DFT results

BaCaN4 in C2, -3% biaxial strain in the (001) plane by WC (remark: without LO-TO splitting) => highest phonon wavenumber at q = 0 (without LO–TO splitting) 1551 1/cm
TiNbCoSi2 in I-4m2, P = 7.5 GPa by GGA-PBEsol (remark: without LO-TO splitting) => highest phonon wavenumber at q = 0 (without LO–TO splitting) 591 1/cm